rev-vdW-DF2 gives the band of the bend of CH bonded to two C and Ir (mixed with the skeletal bend at CH bonded to two C and Ir; rock of CH2 bonded to two C; the 5th highest in wavenumber of 5 such; one mode per cell) at the reacting site after the step O-H* + Ir(MeCp)(chd) → O-Ir(chd)* + MeCpH (chd = 1,3-cyclohexadiene) on OH-terminated α-cristobalite SiO2(101) with 4.9 single Si-OH groups per nm² (cell area 1.6 nm²) (remark: such values missed their lab check in r2SCAN+rVV10; the product may have lower forms) a harmonic vibrational frequency of 825 cm⁻¹.